Computed values

| formula | space group | system | method | remark | result | measured |
|---|---|---|---|---|---|---|
| LaBiAl2O6 | Imm2, #44 | - | LDA | - | ΔH_f -3.14 eV atom⁻¹ | - |
| trigonal Ti2C | R-3m, #166 | - | PET-MAD-S 1.6 (machine-learned potential) | - | ΔH_f -0.79 eV atom⁻¹ | - |
| WRuO4 | P-421m | +3% biaxial strain in the (001) plane | PBEsol | - | strain perpendicular to the (001) plane -2.785 % | - |
| CdZn3 | Pmm2 | -1.6% uniaxial strain along [010] | PBE | - | electronic DOS in a window of about ±0.2 eV centered on the Fermi energy 0.269 states/eV per atom; average Fermi velocity 10.94 10⁵ m/s; energy relative to the unstrained structure 1.144 meV atom⁻¹; uniaxial normal stress (compression negative) -1.303 GPa | - |
| Sn2ZnO3 | C2/m | - | r²SCAN | - | a 9.496 Å; b-axis lattice constant 5.387 Å; c 8.211 Å; ρ 5.984 g/cc; avg. NN distance r_NN 2.106 Å; cell angle beta (conventional cell) 112.0 deg | - |
| Cs4V2S5 | Cm, #8 | - | PBEsol | - | ΔH_f -0.89 eV atom⁻¹ | - |
| SnGeO4 | Cmmm, #65 | pressure: 2.5 GPa | rev-vdW-DF2 | without LO-TO splitting | highest phonon wavenumber at q = 0 (without LO–TO splitting) 759 cm⁻¹ | - |
| MnGeO3 | R3c | at 10 GPa | r²SCAN | not the ground state | largest local spin magnetic moment μ_spin 4.521 Bohr magnetons | MnGeO3 (orthopyroxene (enstatite type), Pbca) at ambient pressure: ordered moment = 4.37 μB (for Mn, 1.1 K, first Mn sublattice, neutron diffraction) |
| ScPO4 | I-4, #82 | +2.4% (001) biaxial strain | PBE | doubtful | CBM effective mass 1.05 m_e | - |
| InVC2 | P3m1, #156 | uniaxial strain ε = +2% along [0001] | PBE | doubtful | electronic DOS in a window of about ±0.2 eV centered on the Fermi energy 0.367 states/eV per atom | - |
| Mg2CdZnO4 | P3m1, #156 | pressure: 3 GPa | PBEsol | - | calculated E_g^dir 0.996 eV | - |
| Cs2PdI6 | I4/mmm | - | BLYP | doubtful: it includes the strain energy of another functional's geometry | ΔH_f -0.81 eV atom⁻¹ | - |
| WMo3Se2Te6 | P3m1, #156 | +4.5% equibiaxial strain in (0001), other strain components zero | rev-vdW-DF2 | - | energy relative to the unstrained structure 46.62 meV atom⁻¹; average in-plane stress (tensile positive) 6.396 GPa | - |
| Fe3CoB4 | Imm2, #44 | uniaxial [100] strain of +1%, laterally clamped | MACE-MPA-0 (machine-learned potential) | - | energy relative to the unstrained structure 0.893 meV atom⁻¹; uniaxial normal stress (compression negative) 3.662 GPa | - |
| CdZn5STe5 | P3m1, #156 | - | PET-MAD-S 1.6 (machine-learned potential) | - | atomic volume 28.0 Å³/atom | - |
| AgIn | P-6m2, #187 | +4.5% (0001) biaxial strain | PBE | - | atomic volume 22.5 Å³/atom | - |
| CsPbI3 | I4/mcm, #140 | - | GLLB-SC | - | calculated E_g^dir 2.756 eV | - |
| MgMnO2 | Cm | - | PBE | not the ground state | ρ 4.136 g/cc; avg. NN distance r_NN 2.053 Å; a 5.778 Å; b-axis lattice constant 2.941 Å; c 5.261 Å; cell angle beta (conventional cell) 92.73 deg | - |
| CdMg4O5 | I-4m2 | +0.8% biaxial strain in the (001) plane | r²SCAN | - | CBM effective mass 0.40 m_e | - |
| B2 MgAg | - | -0.75% (111) biaxial strain | SevenNet-0 (machine-learned potential) | without LO-TO splitting | highest phonon wavenumber at q = 0 (without LO–TO splitting) 180 cm⁻¹ | - |
| TaSbO5 | I4mm, #107 | - | PBEsol | - | atomic volume 18.4 Å³/atom | - |
| Pb3SnO | Pm-3m, #221 | - | r²SCAN+rVV10 | doubtful | electronic DOS in a window of about ±0.2 eV centered on the Fermi energy 0.264 states/eV per atom | - |
| Sr2PbSnO6 | C2/m, #12 | +4.5% (001) biaxial strain | HSE06@PBE | - | calculated VBM–CBM gap 1.40 eV | - |
| Si3Ge3N8 | Pm, #6 | - | PBE | - | shortest center-to-vertex distance in the Si coordination polyhedron 1.729 Å; first-shell Si bond distance (max.) 1.781 Å | - |